DFT results

compound	system	method	remark	result
P21/c HfO2 with 6.25% of the cations replaced by Lu and 6.25% by Ta	relaxed lattice parameters and positions (zero stress), one Hf28Lu2Ta2O64 SQS, no configurational averaging	r²SCAN+rVV10	-	effective coordination number of lutetium 6.7; mean bond length at Lu sites 2.214 Å; effective coordination number of hafnium 6.7; mean bond length at Hf sites 2.126 Å; effective coordination number of tantalum 6.6; mean bond length at Ta sites 2.044 Å
lutetium-doped tetragonal HfO2 (space group P42/nmc) with Lu on 18.8% of its cation sites and compensating vacancies on 4.69% of its O sites	relaxed lattice parameters and positions (zero stress), one Hf26Lu6O61 SQS, no configurational averaging	r²SCAN+rVV10	the tetragonal cell is distorted, and is tetragonal only on average; nearer to cubic than to tetragonal	effective coordination number of lutetium 7.3; mean bond length at Lu sites 2.275 Å; effective coordination number of hafnium 6.8; mean bond length at Hf sites 2.140 Å; effective coordination number of oxygen 3.6; mean bond length at O sites 2.160 Å
lutetium-doped tetragonal ZrO2 (space group P42/nmc) with Lu on 18.8% of its cation sites and compensating vacancies on 4.69% of its O sites	relaxed lattice parameters and positions (zero stress), one Zr26Lu6O61 SQS, no configurational averaging	r²SCAN+rVV10	nearer to cubic than to tetragonal	effective coordination number of lutetium 7.5; mean bond length at Lu sites 2.288 Å; effective coordination number of zirconium 6.8; mean bond length at Zr sites 2.154 Å; effective coordination number of oxygen 3.6; mean bond length at O sites 2.175 Å
O-deficient, Lu-doped monoclinic ZrO2 (P21/c), 6.25% of cation sites holding Lu and 1.56% of O sites empty for charge neutrality	coherent with the (001) plane of the polar phase at 0% biaxial strain, in its own most stable orientation, one SQS supercell (Zr30Lu2O63)	r²SCAN+rVV10	-	effective coordination number of lutetium 6.3; mean bond length at Lu sites 2.205 Å; effective coordination number of zirconium 6.6; mean bond length at Zr sites 2.139 Å; effective coordination number of oxygen 3.4; mean bond length at O sites 2.142 Å